{"formula": "rhombohedral P2 S6 V1", "sg": "R3", "xc": "PBEsol+DMFT", "largest lasting moment of a d shell in the paramagnet [μB]": 1.172, "largest instantaneous moment of a d shell [μB]": 1.924, "mass enhancement of the quasiparticles": 2.154}
{"formula": "monoclinic Se6 Ta1 Zr2", "sg": "C2/m", "case": "two-dimensional (2D) nanosheet, thickness 1 layer", "xc": "r²SCAN", "remark": "doubtful: it includes the strain energy of another functional's geometry", "formation energy [eV/atom]": -1.31}
{"formula": "tetragonal Cu4 Mo1 Pt5", "sg": "P4/mmm", "xc": "EAM (force field)", "bulk modulus [GPa]": 194}
{"formula": "GeCr2VSe2S4", "sg": "P1", "xc": "HSE06", "largest spin moment on one atom [μB]": 2.999}